Simulation summary

| compound | space group | theory | mean distance from Mn to its 10 nearest neighbours [Å] |
|---|---|---|---|
| orthorhombic Mg-Mn-Ru-Al compound Mg4Mn3RuAl4 | #71 | DFT (PBEsol) | 2.652 |